Calculated properties

Q: What does rev-vdW-DF2 give for CH4 dissociation to CH3 + H on Ir(111) with 7.8 preadsorbed CH3 per nm² (cell cross-section 1.03 nm^2) (remark: the barrier may be too high, as the path starts above the reactants' lowest state)?
A: The C-H bond length in the transition state (breaking bond) is 1.52 Å, the magnitude of the imaginary vibrational wavenumber at the saddle point, slab kept rigid is 864 cm⁻¹, the net QTAIM charge on the adsorbate in the transition state is 0.05 e and the zero-point energy correction to the forward activation energy is -0.05 eV.

Task: estimate the DD-PBE0 on HSE06 geometries result for C on Si's site next to C on Si's site in beta-Si3N4 [P63/m] (charge +1, spin 1/2, about Cs symmetry, nucleus: N with 1 C at 1.53 Å and 2 Si at 1.76 to 1.77 Å, 2.41 Å from the atom with the most spin, mean of 2 alike).
Answer: ¹⁴N Fermi contact hyperfine constant 10.4 MHz, axial part b of the ¹⁴N hyperfine interaction (A∥ = a_iso + 2b) 2.26 MHz and Voronoi spin population of the atom 0.036 electrons

Q: What does DFT (PBEsol) give for wurtzite Zn0.67Mg0.33O with Ge on 2.08% of the cation sites and compensating vacancies on 2.08% of the cation sites (stress-free, one quasi-random Zn30Mg16GeO48 cell) (remark: not checked against measurements)?
A: The static dielectric constant in the c-plane, strain-clamped is 8.19 and the static k value along c at fixed strain is 9.31.

Q: What does r2SCAN+rVV10 give for a 5-atom silver cluster supported on monolayer HfS2 in the 1T phase (best structure from the search, no reaction with the substrate) (remark: this method missed its lab check)?
A: The energy per atom to break the cluster up completely into isolated adatoms on the surface is 0.46 eV, the energy required to detach a single atom from the cluster onto the bare surface as an isolated adatom is 0.55 eV, the E/atom above the bulk metal is 1.23 eV, the binding energy per atom relative to free atoms (positive = bound) is 1.94 eV and the splitting energy into 3-atom + 2-atom adsorbed clusters is 1.13 eV.

Q: What does r2SCAN+rVV10 give for one Xe atom in hydrogenated amorphous silicon carbonitride (SiCN:H) with 21% H (modelled as Si46N32C26H28) (at one cell's bottleneck, in a ring of 10 Si, 5 C and 5 N atoms, centred 1.66 Å from the nearest atom of the undisturbed glass, closest contact Xe to H 2.37 Å) (remark: not checked against measurements; the glass is a bond-switching model; counted from a lower form of the glass)?
A: The percolation barrier for permeation through the glass, measured from the free gas is 3.91 eV, the diffusion barrier (highest point on the lowest-barrier path through the glass, relative to the lowest-energy site) is 4.28 eV and the ZPE correction to the permeation barrier is 0.02 eV.

Task: estimate the r2SCAN+rVV10 result for a free-standing (111) film of 5 cation layers cut from polar orthorhombic (Pca21) ZrO2 (polar axis c, with 2 × (F⁻ added on the positive face and O replaced by F on the negative face) per 46 Å² cell) (remark: not checked against measurements).
Answer: mean bond length in cation plane 1 from the P+ surface 2.118 Å, mean bond length in cation plane 2 from the P+ surface 2.155 Å, mean bond length in cation plane 3 from the P+ surface 2.158 Å, mean bond length in cation plane 4 from the P+ surface 2.154 Å and mean bond length in cation plane 5 from the P+ surface 2.118 Å

Task: estimate the ωB97M-V//ωB97X-D3(BJ) result for gaseous B(NEtMe) (name: (ethylmethylamido)boron) (remark: not checked against measurements).
Answer: adiabatic IP 8.11 eV

Task: estimate the scalar-relativistic LDA result for the isolated neutral Kr–Ir diatomic system (most stable electronic state found, E = 0 for the dissociated atoms) (remark: not checked against measurements).
Answer: pair potential V(r) at r = 0.8 Å 584.9 eV, pair potential V(r) at r = 0.9 Å 359.3 eV and pair potential V(r) at r = 1 Å 223.1 eV

Q: What does ωB97M-V//ωB97X-D3(BJ) give for the formation of the SbCl(SH)⁺/Cl⁻ ion pair in electron collisions with free SbCl2(SH) molecules (remark: not checked against measurements)?
A: The 0 K thermochemical threshold energy is 7.54 eV.

Q: What does r2SCAN on r2SCAN+rVV10 geometries give for an I atom (bonded to Si) of intact adsorbed SiH2I2 on pristine p(2×2)-reconstructed Si(100) with buckled dimers (areal coverage of 0.85 per square nanometer) (remark: at best metastable, as a reacted form is lower)?
A: The initial-state Bader charge of I (no core hole) is -0.54 e, the Bader charge on I in the core-hole state, including the charge of the hole is 0.10 e and the core-hole-induced increase in the adsorbate's Bader electron count (overestimates CT) is 0.33.

Q: What does RPBE//r2SCAN+rVV10 give for the etch step *Hf + *OH + HF(g) → *Hf-F + H2O(g) (HF turning OH into H2O) on hydroxylated monoclinic HfO2 (001) slab, 7.6 bridging OH per nm² (1.06 nm^2 surface supercell) (remark: not checked against measurements; the barrier may be largely the molecule's release from another site)?
A: The Ea from the adsorbed state is 0.31 eV, the energy of the transition state relative to the isolated reactants is 0.07 eV and the reverse barrier from the adsorbed products is 0.44 eV.

Q: What does ωB97X-D3(BJ) give for gaseous Pt(CO)3(NH3)⁺ (doublet, cation of: amminetricarbonylplatinum)?
A: The q_Hirshfeld(Pt) is 0.33 e, the charge per CO ligand (Hirshfeld) is 0.11 e, the Hirshfeld partial charge of the ammonia ligand is 0.33 e, the Hirshfeld atomic spin population of platinum is 0.51, the lowest Hirshfeld ligand spin population ρs(CO) is 0.13 and the highest Hirshfeld spin population among the CO ligands is 0.14.

Task: estimate the r2SCAN+rVV10 result for polar o-HfO2 with 3.12% of the cations replaced by Ca and 1.56% of the O sites left vacant as compensation ((111) film, +1% biaxial strain, one Hf31CaO63 SQS) (remark: not checked against measurements).
Answer: calculated electronic band gap (counting any defect levels) 4.05 eV

Q: What does r2SCAN+rVV10 give for Sr2HfO4 in the Ruddlesden-Popper structure (epitaxial (001) film at +2% misfit strain, P42/ncm symmetry, axes referred to the undistorted Ruddlesden-Popper cell, a ≤ b) (remark: not checked against measurements)?
A: The lattice parameter a is 4.185 Å, the unit cell parameter b is 4.185 Å, the length of lattice vector c is 12.349 Å, the volume per f.u. is 108.14 Å^3 and the mean octahedron–anion–octahedron bond angle is 170.7 degrees.

Task: estimate the rev-vdW-DF2 result for Ti(NEtMe)4 adsorbed on bare C54-TiSi2(001) (molecular adsorption, coverage 0.64 nm⁻²) (remark: partly dissociated, with a bond stretched by over 18%; the thin slab distorts; the surface is metastable, as it has a lower form; at best metastable, as a reacted form is lower in r2SCAN+rVV10; a bond of the surface opens).
Answer: shortest bond from adsorbate N to surface Ti 2.09 Å

Q: What does r2SCAN+rVV10 give for the etch reaction AlF3(s) + 2 HNMe2(g) → AlF(NMe2)2(g) + 2 HF(g) of bulk solid AlF3 [R-3c]?
A: The ΔE_rxn per atom removed (overall reaction) is 5.44 eV.